DFT results

| Compound | Case | Theory | Remark | Result |
|---|---|---|---|---|
| reaction Ir(EtCp)(cod)* + O* → Ir(cyclo[CCH2CH2CHCHCH2CH2CH])(EtCp)* + OH* on Ir(100) | cod: 1,5-cyclooctadiene | harmonic transition-state theory on optB88-vdW//rev-vdW-DF2 | the same calculation in rev-vdW-DF2 missed its lab check on barriers; a lower minimum lies just before the saddle | 200 °C forward rate constant per site at unit coverages, log10(k/s⁻¹) -5.7; 300 °C forward rate constant per site at unit coverages, log10(k/s⁻¹) -2.4; 400 °C forward rate constant per site at unit coverages, log10(k/s⁻¹) -0.1 |
| reaction step from Al(CH<sub>3</sub>)<sub>3</sub>F* and WF<sub>5</sub>* to Al(CH<sub>3</sub>)<sub>2</sub>F* and W(CH<sub>3</sub>)F<sub>5</sub>* on the W(110) facet | - | harmonic transition-state theory on RPBE//rev-vdW-DF2 | a pose with a barely broken bond is lower; a lower path, on which other bonds change too, may exist; the path's real top is probably higher; a lower minimum lies just before the saddle; only an estimate, as no saddle converged; further bonds break past the saddle | 200 °C forward rate constant per site at unit coverages, log10(k/s⁻¹) 1.2; 300 °C forward rate constant per site at unit coverages, log10(k/s⁻¹) 3.2; 400 °C forward rate constant per site at unit coverages, log10(k/s⁻¹) 4.7 |
| surface reaction cyclo[CH(CH<sub>3</sub>)CH<sub>2</sub>N(CH<sub>3</sub>)<sub>2</sub>SiO](ads) → SiOCH(CH<sub>2</sub>N(CH<sub>3</sub>)<sub>2</sub>)(CH<sub>3</sub>)(ads) on Ni(111) | - | harmonic transition-state theory on rev-vdW-DF2 | this method missed its lab check on barriers; the surface itself rearranges; further bonds break past the saddle | log₁₀ of the forward rate constant k<sub>f</sub> (s⁻¹) at 200 °C -13.3; log₁₀ of the forward rate constant k<sub>f</sub> (s⁻¹) at 300 °C -8.7; log₁₀ of the forward rate constant k<sub>f</sub> (s⁻¹) at 400 °C -5.6; log10 k<sub>r</sub> (s⁻¹) for the reverse reaction at 300 °C -6.1 |
| the reaction Ni(CH2CHCH2)(CH2CHCH)* → Ni(CH2CHCH2)* + CH2CHCH* on Al-terminated Ni2Al3(10-11) | - | harmonic transition-state theory on rev-vdW-DF2 | this method missed its lab check on barriers; the saddle has no imaginary mode on a rigid slab; the barrier may be far too high, as the path may not begin at the reactant's lowest pose | log₁₀ of the forward rate constant k<sub>f</sub> (s⁻¹) at 200 °C 8.8; log₁₀ of the forward rate constant k<sub>f</sub> (s⁻¹) at 300 °C 9.7; log₁₀ of the forward rate constant k<sub>f</sub> (s⁻¹) at 400 °C 10.3; log10 of the backward rate constant in site⁻¹ s⁻¹ at 300 °C and unit coverages 8.5 |
| the reaction CH3C(CH2)CH2* → CH3C(CH)CH2* + H* on Al/Cu-terminated η2-CuAl(001) (axes b < c < a) | - | harmonic transition-state theory on RPBE//rev-vdW-DF2 | - | log₁₀ of the forward rate constant k<sub>f</sub> (s⁻¹) at 200 °C 0.6; log₁₀ of the forward rate constant k<sub>f</sub> (s⁻¹) at 300 °C 2.8; log₁₀ of the forward rate constant k<sub>f</sub> (s⁻¹) at 400 °C 4.4; log10 of the backward rate constant in site⁻¹ s⁻¹ at 300 °C and unit coverages 5.6 |
| TaI<sub>5</sub>(ads) → TaI<sub>4</sub>(ads) + I(ads) on Al-terminated Al<sub>3</sub>Ta(110), C<sub>2</sub>H<sub>5</sub>-precovered at 5.0 nm⁻² | cell cross-section 1.4 nm^2 | harmonic transition-state theory on RPBE//rev-vdW-DF2 | the layer rearranges into a higher form than its reference, and a lower one may exist; may be too fast, as any rise to the separated fragments isn't counted; the reactant is unbound in this method, so this means little | log₁₀ of the forward rate constant k<sub>f</sub> (s⁻¹) at 200 °C 2.1; log₁₀ of the forward rate constant k<sub>f</sub> (s⁻¹) at 300 °C 4.0; log₁₀ of the forward rate constant k<sub>f</sub> (s⁻¹) at 400 °C 5.3 |
| reaction NH<sub>2</sub>* → NH* + H* on Al-terminated D023-ZrAl<sub>3</sub>(110) | - | harmonic transition-state theory on RPBE//rev-vdW-DF2 | - | log₁₀ of the forward rate constant k<sub>f</sub> (s⁻¹) at 200 °C -1.4; log₁₀ of the forward rate constant k<sub>f</sub> (s⁻¹) at 300 °C 1.2; log₁₀ of the forward rate constant k<sub>f</sub> (s⁻¹) at 400 °C 3.0; log10 of the backward rate constant in site⁻¹ s⁻¹ at 300 °C and unit coverages 3.1 |
| bond cleavage in BH<sub>3</sub>* to yield BH<sub>2</sub>* and H* on Ru(10-15) with an acetylacetonate adlayer of 1.8 ligands nm⁻² | 1.69 nm² cell, acac: acetylacetonate | harmonic transition-state theory on r2SCAN+rVV10//rev-vdW-DF2 | the same calculation in rev-vdW-DF2 missed its lab check on clean surfaces' barriers; the barrier may be too high, as the path starts above the reactants' lowest state | log₁₀ of the forward rate constant k<sub>f</sub> (s⁻¹) at 200 °C 9.9; log₁₀ of the forward rate constant k<sub>f</sub> (s⁻¹) at 300 °C 10.5; log₁₀ of the forward rate constant k<sub>f</sub> (s⁻¹) at 400 °C 10.9; log10 of the backward rate constant in site⁻¹ s⁻¹ at 300 °C and unit coverages 2.2 |
| reaction Mo(CH2CHCH2)Cp(CO)2* + O* → Mo(CH2CCH2)Cp(CO)2* + OH* on Mo(321) precovered with 10.8 O per nm² | cell cross-section 1.67 nm^2 | harmonic transition-state theory on rev-vdW-DF2 | this method missed its lab check on clean surfaces' barriers; an adsorbed state may be short-lived; it may split as it lands; the barrier may be far too high, as the path may not begin at the reactant's lowest pose; may be too fast, as any rise to the separated fragments isn't counted | 200 °C forward rate constant per site at unit coverages, log10(k/s⁻¹) -16.0; 300 °C forward rate constant per site at unit coverages, log10(k/s⁻¹) -11.5; 400 °C forward rate constant per site at unit coverages, log10(k/s⁻¹) -8.4 |
| the reaction Ni(iPr-amd)2* → Ni(CH3CH(CH3)NC(CH3)NC(CH3)CH3)(iPr-amd)* + H* on Al/Ni-terminated NiAl(110) precovered with 21.9 Ni per nm² | 1.64 nm² cell, iPr-amd: N,N'-diisopropylacetamidinate | harmonic transition-state theory on rev-vdW-DF2 | this method missed its lab check on clean surfaces' barriers; the program warned about an electronic state; may be too fast, as any rise to the separated fragments isn't counted | log₁₀ of the forward rate constant k<sub>f</sub> (s⁻¹) at 200 °C 2.1; log₁₀ of the forward rate constant k<sub>f</sub> (s⁻¹) at 300 °C 4.0; log₁₀ of the forward rate constant k<sub>f</sub> (s⁻¹) at 400 °C 5.3 |
| reaction TaH3Cp2* + H* → TaH2Cp2* + H2* on N-terminated ε-TaN(10-11) | - | harmonic transition-state theory on RPBE//rev-vdW-DF2 | an adsorbate's ring lies on the surface, and has nearly left its metal; the barrier may be far too high, as the path may not begin at the reactant's lowest pose; no saddle, and the path may rise further; a reactant or product has no intact minimum | 200 °C forward rate constant per site at unit coverages, log10(k/s⁻¹) -10.7; 300 °C forward rate constant per site at unit coverages, log10(k/s⁻¹) -6.3; 400 °C forward rate constant per site at unit coverages, log10(k/s⁻¹) -3.1 |
| reaction HfH(NH2)CpCl* → Hf(NH2)CpCl* + H* on Hf/N-terminated HfN(100) | - | harmonic transition-state theory on rev-vdW-DF2 | this method missed its lab check on barriers | log₁₀ of the forward rate constant k<sub>f</sub> (s⁻¹) at 200 °C 3.7; log₁₀ of the forward rate constant k<sub>f</sub> (s⁻¹) at 300 °C 5.5; log₁₀ of the forward rate constant k<sub>f</sub> (s⁻¹) at 400 °C 6.7; log10 of the backward rate constant in site⁻¹ s⁻¹ at 300 °C and unit coverages 10.9 |
| CHCCHCC* dissociation to CCCHCC* and H* on the Al/Co-terminated CoAl(110) surface at a preadsorbed O coverage of 4.4 nm⁻² | cell cross-section 0.91 nm^2 | harmonic transition-state theory on optB88-vdW//rev-vdW-DF2 | the same calculation in rev-vdW-DF2 missed its lab check on clean surfaces' barriers; the layer rearranges into a lower form than its reference; counts from the reactant's rearranged layer | log₁₀ of the forward rate constant k<sub>f</sub> (s⁻¹) at 200 °C 7.1; log₁₀ of the forward rate constant k<sub>f</sub> (s⁻¹) at 300 °C 8.2; log₁₀ of the forward rate constant k<sub>f</sub> (s⁻¹) at 400 °C 9.0; log10 of the backward rate constant in site⁻¹ s⁻¹ at 300 °C and unit coverages 4.7 |
| elementary step CoH(PF<sub>3</sub>)<sub>4</sub>* → CoH(PF<sub>3</sub>)<sub>3</sub>* + PF<sub>3</sub>* over the Si termination of CoSi<sub>2</sub>(111) in the presence of preadsorbed cobalt (6.1 atoms/nm²) | cell cross-section 1.49 nm^2 | harmonic transition-state theory on optB88-vdW//rev-vdW-DF2 | the same calculation in rev-vdW-DF2 missed its lab check on clean surfaces' barriers; an adsorbed state may be short-lived; the program warned about an electronic state; no saddle, as the path falls straight to the products; may be too fast, as any rise to the separated fragments isn't counted; further bonds break past the saddle | log₁₀ of the forward rate constant k<sub>f</sub> (s⁻¹) at 200 °C 9.4; log₁₀ of the forward rate constant k<sub>f</sub> (s⁻¹) at 300 °C 9.6; log₁₀ of the forward rate constant k<sub>f</sub> (s⁻¹) at 400 °C 9.7 |
| MoO<sub>2</sub>Cl<sub>2</sub>* dissociation into MoOCl<sub>2</sub>* and O* on Si-terminated Mo<sub>3</sub>Si(110) with 17.7 preadsorbed Mo atoms per nm² | cell cross-section 1.35 nm^2 | harmonic transition-state theory on optB88-vdW//rev-vdW-DF2 | the same calculation in rev-vdW-DF2 missed its lab check on clean surfaces' barriers; an adsorbed state may be short-lived; it may split as it lands; the barrier may be far too high, as the path may not begin at the reactant's lowest pose; may be too fast, as any rise to the separated fragments isn't counted | log₁₀ of the forward rate constant k<sub>f</sub> (s⁻¹) at 200 °C 7.3; log₁₀ of the forward rate constant k<sub>f</sub> (s⁻¹) at 300 °C 8.2; log₁₀ of the forward rate constant k<sub>f</sub> (s⁻¹) at 400 °C 8.8 |
| reaction NiCl* + H* → Ni* + HCl* on Ni/Si-terminated NiSi(010) (axes b < a < c) | - | harmonic transition-state theory on RPBE//rev-vdW-DF2 | the surface itself rearranges | 200 °C forward rate constant per site at unit coverages, log10(k/s⁻¹) -0.2; 300 °C forward rate constant per site at unit coverages, log10(k/s⁻¹) 2.2; 400 °C forward rate constant per site at unit coverages, log10(k/s⁻¹) 3.9; log10 of the backward rate constant in site⁻¹ s⁻¹ at 300 °C and unit coverages 11.7 |
| reaction SiHCl3* → SiCl3* + H* on Si-terminated PtSi(011) (axes b < a < c) precovered with 3.8 CH2CHCH2 per nm² | cell cross-section 1.58 nm^2 | harmonic transition-state theory on optB88-vdW//rev-vdW-DF2 | the same calculation in rev-vdW-DF2 missed its lab check on clean surfaces' barriers; the barrier may be too high, as the path starts above the reactants' lowest state; may be too fast, as any rise to the separated fragments isn't counted | log₁₀ of the forward rate constant k<sub>f</sub> (s⁻¹) at 200 °C 3.4; log₁₀ of the forward rate constant k<sub>f</sub> (s⁻¹) at 300 °C 4.9; log₁₀ of the forward rate constant k<sub>f</sub> (s⁻¹) at 400 °C 6.0; decadic logarithm of the reactive sticking coefficient at 300 °C in the absence of blocking by the layer -6.3 |
| surface step Rh(acac)3* → Rh(acac)2* + acac* on a slab of Rh(111) carrying 0.6 preadsorbed acetylacetonate per nm² | 1.57 nm² cell, acac: acetylacetonate | harmonic transition-state theory on optB88-vdW//rev-vdW-DF2 | the same calculation in rev-vdW-DF2 missed its lab check on clean surfaces' barriers; an earlier saddle may be higher; may be too fast, as any rise to the separated fragments isn't counted | log₁₀ of the forward rate constant k<sub>f</sub> (s⁻¹) at 200 °C -3.3; log₁₀ of the forward rate constant k<sub>f</sub> (s⁻¹) at 300 °C -0.3; log₁₀ of the forward rate constant k<sub>f</sub> (s⁻¹) at 400 °C 1.8 |
| Langmuir–Hinshelwood step Ta(CH<sub>3</sub>)<sub>3</sub>Cl<sub>2</sub>* + Si* → Ta(CH<sub>3</sub>)<sub>3</sub>Cl* + SiCl* on Si-precovered (11.8 Si per nm²), Si-terminated TaSi<sub>2</sub>(10-12) | cell cross-section 1.53 nm^2 | harmonic transition-state theory on r2SCAN+rVV10//rev-vdW-DF2 | the same calculation in rev-vdW-DF2 missed its lab check on clean surfaces' barriers; the surface itself rearranges; the saddle has no imaginary mode on a rigid slab; the barrier may be too low, as DFT didn't follow the whole path; DFT didn't follow the whole path; may be too fast, as any rise to the separated fragments isn't counted | 200 °C forward rate constant per site at unit coverages, log10(k/s⁻¹) -0.2; 300 °C forward rate constant per site at unit coverages, log10(k/s⁻¹) 1.9; 400 °C forward rate constant per site at unit coverages, log10(k/s⁻¹) 3.4 |
| the reaction Sc(N(CH3)2)3* + H* → Sc(N(CH3)2)2* + HN(CH3)2* on Al/Sc-terminated Al3Sc(111) precovered with 10.3 H per nm² | 2.03 nm² cell | harmonic transition-state theory on RPBE//rev-vdW-DF2 | the surface itself rearranges; the barrier may be too low, as DFT didn't follow the whole path; DFT didn't follow the whole path; may be too fast, as any rise to the separated fragments isn't counted | 200 °C forward rate constant per site at unit coverages, log10(k/s⁻¹) 2.9; 300 °C forward rate constant per site at unit coverages, log10(k/s⁻¹) 4.7; 400 °C forward rate constant per site at unit coverages, log10(k/s⁻¹) 6.0 |
| transfer of one chlorine atom from Al(CH<sub>3</sub>)<sub>2</sub>Cl* to the surface, leaving Al(CH<sub>3</sub>)<sub>2</sub>*, on Al/Rh-terminated RhAl(110) with Rh preadsorbed at an areal density of 15.8 nm⁻² | cell cross-section 1.01 nm^2 | harmonic transition-state theory on optB88-vdW//rev-vdW-DF2 | the same calculation in rev-vdW-DF2 missed its lab check on clean surfaces' barriers; an adsorbed state may be short-lived; it may split as it lands; may be too fast, as any rise to the separated fragments isn't counted | log₁₀ of the forward rate constant k<sub>f</sub> (s⁻¹) at 200 °C 10.0; log₁₀ of the forward rate constant k<sub>f</sub> (s⁻¹) at 300 °C 10.4; log₁₀ of the forward rate constant k<sub>f</sub> (s⁻¹) at 400 °C 10.7 |
| the reaction Al(CH3CH(CH2)CH3)(Cp)* → Al(CH3CH(CH2)CH3)* + (Cp)* on Al/Ru-terminated RuAl(110) | - | harmonic transition-state theory on r2SCAN+rVV10//rev-vdW-DF2 | the same calculation in rev-vdW-DF2 missed its lab check on barriers; an adsorbate's ring lies on the surface, and has nearly left its metal; the slab's lower magnetic state isn't used | log₁₀ of the forward rate constant k<sub>f</sub> (s⁻¹) at 200 °C 11.6; log₁₀ of the forward rate constant k<sub>f</sub> (s⁻¹) at 300 °C 11.9; log₁₀ of the forward rate constant k<sub>f</sub> (s⁻¹) at 400 °C 12.1 |
| surface reaction SiH<sub>4</sub>* + Cl* → SiH<sub>3</sub>* + HCl* on the Si-terminated Mo<sub>5</sub>Si<sub>3</sub>(110) surface | - | harmonic transition-state theory on rev-vdW-DF2 | this method missed its lab check on barriers; only an estimate, as no saddle converged | 200 °C forward rate constant per site at unit coverages, log10(k/s⁻¹) -7.3; 300 °C forward rate constant per site at unit coverages, log10(k/s⁻¹) -3.7; 400 °C forward rate constant per site at unit coverages, log10(k/s⁻¹) -1.2; log10 of the backward rate constant in site⁻¹ s⁻¹ at 300 °C and unit coverages 4.9 |
| reaction Ti(CH3)2Cp2* + H* → Ti(CH3)Cp2* + CH4* on Si/Ti-terminated Ti5Si3(0001) | - | harmonic transition-state theory on RPBE//rev-vdW-DF2 | the program warned about an electronic state | 200 °C forward rate constant per site at unit coverages, log10(k/s⁻¹) -4.9; 300 °C forward rate constant per site at unit coverages, log10(k/s⁻¹) -1.6; 400 °C forward rate constant per site at unit coverages, log10(k/s⁻¹) 0.8 |
| reaction Cu(P(CH3)3)(Cp)* → Cu(cyclo[CCHCHCHCH])(P(CH3)3)* + H* on Al-terminated θ-CuAl2(001) precovered with 2.7 CH3CH(CH2)CH3 per nm² | cell cross-section 1.83 nm^2 | harmonic transition-state theory on RPBE//rev-vdW-DF2 | the surface itself rearranges; a bond is so stretched that an adsorbate may be little more than its pieces; the layer rearranges into a higher form than its reference, and a lower one may exist; the barrier may be far too high, as the path may not begin at the reactant's lowest pose; the search may have missed a lower arrangement of the layer; may be too fast, as any rise to the separated fragments isn't counted; the reactant is unbound in this method, so this means little | log₁₀ of the forward rate constant k<sub>f</sub> (s⁻¹) at 200 °C 11.4; log₁₀ of the forward rate constant k<sub>f</sub> (s⁻¹) at 300 °C 12.0; log₁₀ of the forward rate constant k<sub>f</sub> (s⁻¹) at 400 °C 12.5 |
| cleavage of adsorbed Si<sub>3</sub>H<sub>8</sub> to adsorbed SiH<sub>3</sub>SiH<sub>2</sub>SiH<sub>2</sub> plus adsorbed H on Ru/Si-terminated CsCl-type RuSi(110) precovered to 3.1 PF<sub>3</sub> per nm² | cell cross-section 0.97 nm^2 | harmonic transition-state theory on r2SCAN+rVV10//rev-vdW-DF2 | the same calculation in rev-vdW-DF2 missed its lab check on clean surfaces' barriers; an adsorbate has partly split; it may split as it lands | log₁₀ of the forward rate constant k<sub>f</sub> (s⁻¹) at 200 °C 13.0; log₁₀ of the forward rate constant k<sub>f</sub> (s⁻¹) at 300 °C 13.1; log₁₀ of the forward rate constant k<sub>f</sub> (s⁻¹) at 400 °C 13.0 |
| the reaction SiH4* + Cl* → SiH3* + HCl* on Si/Ti-terminated C54-TiSi2(131) (axes a < b < c) | - | harmonic transition-state theory on optB88-vdW//rev-vdW-DF2 | the same calculation in rev-vdW-DF2 missed its lab check on barriers; the path's real top is probably higher; probably too high; only an estimate, as no saddle converged; a reactant or product has no intact minimum | 200 °C forward rate constant per site at unit coverages, log10(k/s⁻¹) -5.9; 300 °C forward rate constant per site at unit coverages, log10(k/s⁻¹) -2.3; 400 °C forward rate constant per site at unit coverages, log10(k/s⁻¹) 0.2 |
| decomposition of SiI<sub>2</sub>N(CH<sub>3</sub>)<sub>2</sub>* to SiIN(CH<sub>3</sub>)<sub>2</sub>* and I* on the Sc/Si-terminated (010) surface of ScSi indexed with c < a < b | - | harmonic transition-state theory on optB88-vdW//rev-vdW-DF2 | the same calculation in rev-vdW-DF2 missed its lab check on barriers; the saddle is mainly another motion than the bond's breaking; a reactant or product has no intact minimum | log₁₀ of the forward rate constant k<sub>f</sub> (s⁻¹) at 200 °C 11.6; log₁₀ of the forward rate constant k<sub>f</sub> (s⁻¹) at 300 °C 11.7; log₁₀ of the forward rate constant k<sub>f</sub> (s⁻¹) at 400 °C 11.8 |
| reaction Al(C2H5)2(Cp)* → Al(C2H5)(Cp)* + C<sub>2</sub>H<sub>5</sub>* on Al/Ir-terminated IrAl(110) | - | harmonic transition-state theory on RPBE//rev-vdW-DF2 | an adsorbate's ring lies on the surface, and has nearly left its metal | log₁₀ of the forward rate constant k<sub>f</sub> (s⁻¹) at 200 °C 9.5; log₁₀ of the forward rate constant k<sub>f</sub> (s⁻¹) at 300 °C 10.2; log₁₀ of the forward rate constant k<sub>f</sub> (s⁻¹) at 400 °C 10.7; log10 of the backward rate constant in site⁻¹ s⁻¹ at 300 °C and unit coverages 4.7 |
| elementary step SiI* + H* -> HI* + Si* on the Si-terminated HfSi(210) surface (axes b < c < a) | - | harmonic transition-state theory on r2SCAN+rVV10//rev-vdW-DF2 | the same calculation in rev-vdW-DF2 missed its lab check on barriers; the path's real top is probably higher; only an estimate, as no saddle converged | 200 °C forward rate constant per site at unit coverages, log10(k/s⁻¹) 1.2; 300 °C forward rate constant per site at unit coverages, log10(k/s⁻¹) 3.3; 400 °C forward rate constant per site at unit coverages, log10(k/s⁻¹) 4.8; log10 of the backward rate constant in site⁻¹ s⁻¹ at 300 °C and unit coverages 10.8 |
| NiSi<sub>2</sub>(111) surface reaction SiH<sub>3</sub>CH<sub>3</sub>* → SiH<sub>2</sub>CH<sub>3</sub>* + H* (Si-terminated slab, 15.6 at./nm² of preadsorbed Si) | cell cross-section 1.15 nm^2 | harmonic transition-state theory on r2SCAN+rVV10//rev-vdW-DF2 | the same calculation in rev-vdW-DF2 missed its lab check on clean surfaces' barriers | log₁₀ of the forward rate constant k<sub>f</sub> (s⁻¹) at 200 °C 3.2; log₁₀ of the forward rate constant k<sub>f</sub> (s⁻¹) at 300 °C 4.7; log₁₀ of the forward rate constant k<sub>f</sub> (s⁻¹) at 400 °C 5.7; log10 of the reaction probability per gas-surface collision at 300 °C -8.0 |
| reaction SiH2Cl2* → SiH2Cl* + Cl* on Si-terminated MnP-type RhSi(011) (axes b < a < c) precovered with 4.4 PF3 per nm² | cell cross-section 1.58 nm^2 | harmonic transition-state theory on RPBE//rev-vdW-DF2 | the reactant is unbound in this method, so this means little | log₁₀ of the forward rate constant k<sub>f</sub> (s⁻¹) at 200 °C -16.0; log₁₀ of the forward rate constant k<sub>f</sub> (s⁻¹) at 300 °C -11.2; log₁₀ of the forward rate constant k<sub>f</sub> (s⁻¹) at 400 °C -7.9 |